Calculated properties

## orthorhombic LaIn5 (space group #71)
r²SCAN results
La 5d projected DOS at the Fermi level (states/eV per La atom): 0.57
La 4f projected DOS at the Fermi level (states/eV per La atom): 0.14
In 5s projected DOS at the Fermi level (states/eV per In atom): 0.086
In 5p projected DOS at the Fermi level (states/eV per In atom): 0.28

## Sr4Au3Al (space group Pmm2)
r²SCAN results
Sr 4d projected DOS at the Fermi level (states/eV per Sr atom): 0.71
Au 5d projected DOS at the Fermi level (states/eV per Au atom): 0.057
Al 3p projected DOS at the Fermi level (states/eV per Al atom): 1.12